* aqueous reaction H2O2 + H14OSi9 (SMILES O[Si]12[SiH2][SiH]3[SiH2][SiH]([SiH2][SiH]1[SiH2]3)[SiH2]2) → H2O + H14O2Si9 (SMILES O[Si]12O[SiH2][SiH]3[SiH2][SiH]([SiH2][SiH]1[SiH2]3)[SiH2]2), 1 mol dm⁻³ in pure water, undissociated forms, no explicit solvent: LC-ωPBE-D3(BJ)/SMD//B3LYP-D4 (remark: checked against only a few measurements) Gibbs energy of reaction at 25 °C -498.8 kJ/mol
* reaction Mo((CH3)3CN)2* → Mo(CH3C(CH2)(CH3)N)((CH3)3CN)* + H* on Mo(110): r2SCAN+rVV10//rev-vdW-DF2 (remark: the same calculation in rev-vdW-DF2 missed its lab check; a ligand is bound by another atom than usual) activation barrier from the adsorbed reactant 0.65 eV
* MoI4* + SiCl3* -> MoI3* + SiCl3I* on Si-terminated tetragonal MoSi2 (112): harmonic transition-state theory on r2SCAN+rVV10//rev-vdW-DF2 (remark: the same calculation in rev-vdW-DF2 missed its lab check on barriers; the surface itself rearranges; only an estimate, as no saddle converged) log10 of the forward rate constant in s⁻¹ (200 °C, per site at unit coverages) -0.3, log10 of the forward rate constant in s⁻¹ (300 °C, per site at unit coverages) 2.0, log10 of the forward rate constant in s⁻¹ (400 °C, per site at unit coverages) 3.5, log10 of the backward rate constant in s⁻¹ (300 °C, per site at unit coverages) 0.0
* gas-phase dissociative electron attachment e⁻ + ReO(NMe2) → Re(NMe2)⁻ + O: r2SCAN-D4//ωB97X-D3(BJ) (remark: not checked against measurements) thermochemical threshold energy at 0 K 6.73 eV
* gas-phase reaction SiBr4 → SiBr3 + Br: ωB97M(2)//PBE0-D3(BJ) reaction enthalpy at 298 K 370.0 kJ/mol
* surface reaction SiHBr_ads → SiBr_ads + H_ads on single-crystal W(110): harmonic transition-state theory on optB88-vdW//rev-vdW-DF2 (remark: the same calculation in rev-vdW-DF2 missed its lab check on barriers) log10 of the forward rate constant in s⁻¹ (200 °C) 13.0, log10 of the forward rate constant in s⁻¹ (300 °C) 13.0, log10 of the forward rate constant in s⁻¹ (400 °C) 13.0, log10 of the backward rate constant in s⁻¹ (300 °C, per site at unit coverages) 9.0
* aqueous cleavage of the Hf-O bond of Hf(OH)3-OZr(OH)3 (a cluster model of doped or mixed HfO2) by water, hydrolytic cleavage in neat water with 3 additional explicit waters: LC-ωPBE-D3(BJ)/SMD//B3LYP-D4 (remark: this method missed its lab check; includes the metal's uptake of water; the metal may hold too few waters; forms with a further bridge, which can be much lower, were left out) Gibbs energy of the reactant complex relative to the separated reactants (25 °C) -77.7 kJ/mol, Gibbs energy of the transition state relative to the separated reactants (Hf-O breaks, 25 °C) -17.7 kJ/mol, Gibbs energy of the product complex relative to the separated reactants (25 °C) -25.9 kJ/mol
* vacant O site in amorphous In–Ga–Zn oxide (In:Ga:Zn = 10:1:1), model 1 (177 atoms/cell), Fermi level at EC, reservoir ½O2: DD-PBE0 (remark: a learned potential made the glass; not checked against measurements) lowest formation energy plus long-range migration barrier (charge +2) 3.42 eV
* HCl attack on an In(OH)2(H2O)-OIn(OH)2(H2O) cluster representing In2O3 with In–O bond rupture in aqueous medium, pathway with the new ligand coordinating to the metal first, 3 additional explicit waters, preformed etchant complex at 1 mol/L: ωB97M-V/SMD//B3LYP-D4 (remark: this method missed its lab check; the metal has fewer neighbors than in many solids, so may react far more easily than its film; the metal may hold too few waters; ωB97M-V's barriers on metals are below measured ones; forms with a further bridge, which can be much lower, were left out) gas-phase electronic part of the Gibbs energy barrier at 25 °C 48.1 kJ/mol, continuum solvation part of the Gibbs energy barrier at 25 °C -2.8 kJ/mol, zero-point part of the Gibbs energy barrier at 25 °C -8.4 kJ/mol, thermal enthalpy part of the Gibbs energy barrier at 25 °C -1.0 kJ/mol, entropic (-TΔS) part of the Gibbs energy barrier at 25 °C 0.5 kJ/mol
* Si(100)-(2×1) with one F on each dimer atom and adsorbed CF2, coverage 0.85 per nm², reacted: its C on 2 Si, inserted into a surface bond, and in the surface 1 Si-Si bond opened: rev-vdW-DF2//r2SCAN+rVV10 (remark: not checked against measurements; other products may be lower) reactive adsorption energy from the gas (negative if exothermic) -2.47 eV
* gas-phase electron-impact dissociative ionization e + Si2H4 → Si2H3⁺ + H + 2e, parent molecule: disilene: B2GP-PLYP-D3(BJ)//ωB97X-D3(BJ) (remark: not checked against measurements) thermochemical threshold energy at 0 K 10.76 eV
* dissociative electron capture by gaseous OsO2F2 to give OsO2F⁻ and atomic fluorine: PBE0-D3(BJ)//ωB97X-D3(BJ) (remark: not checked against measurements) thermochemical threshold energy at 0 K 0.86 eV
* α-quartz SiO2 (space group P3221, no. 154), Sn at the Si position adjacent to N at the O position, charge -1, atom: Sn with 1 N at 1.90 Å and 3 O at 1.95 to 1.97 Å, part of the defect: PBEsol ΔSCF on r2SCAN geometries (remark: such values missed their lab check, which had only other elements) core-level Sn 3d binding-energy shift (relative to Sn on Si's site at charge 0) -2.05 eV
* adsorption layer of C6H6 on the molybdenum/nitrogen-terminated (001) facet of beta-phase Mo2N, lateral cell area: 1.08 nm²: optB88-vdW//rev-vdW-DF2 (remark: not checked against measurements; a forced packing, past saturation) mean adsorption energy per adsorbate (negative if bound) (4.6 per nm²) 0.17 eV
* (100)-oriented Si0.5Ge0.5 with a 2×1 surface whose dimer atoms each carry one Cl, etch step (*Ge)SiCl3 → *GeCl + SiCl2(g) (SiCl2 leaving; once the site has reacted with 2 HCl), cleaving the 2.03 and 2.43 Å bonds of the Si initially bound to Cl (2.03, 2.03, 2.04 Å) and Ge (2.43 Å), 1.22 nm² slab cell: r2SCAN+rVV10 (remark: includes the strain of a crowded layer; one random arrangement of the alloy) change in the cell's outward dipole (at the transition state, from the surface before the step) -0.25 e Å, Hirshfeld charge of the reacting Ge atom (at the transition state) 0.11 e, Hirshfeld charge of the reacting Si atom (at the transition state) 0.18 e, Hirshfeld charge of the reacting Cl atom (at the transition state) -0.06 e
* gaseous WF4(NEt2), name: (diethylamido)tetrafluorotungsten: ωB97M-V//ωB97X-D3(BJ) (remark: not checked against measurements) adiabatic ionization energy 7.70 eV